| Crystal | Case | Method | Remark | Stable charge state q at E_F = E_V (InP) [e] | q (E_F at InP CBM) [e] |
|---|---|---|---|---|---|
| V_P-H complex near the interface of Al2O3 on In-terminated InP(001) | 2.0 Å into the InP from interface 1, the upper cation-terminated (001) face of InP against Al2O3 | TASK | one site in one model; shallow levels aren't counted; the passivant doesn't stay bonded at the defect; includes a wider rearrangement of the stack; its depth differs with its charge | 2 | -2 |